When a neutral Nd monovacancy (VNd) in perovskite neodymium gallate (Nd-rich) is calculated with r2SCAN, the unrelaxed formation energy is 15.03 eV and the change of net moment without 4f moments is 1 μB.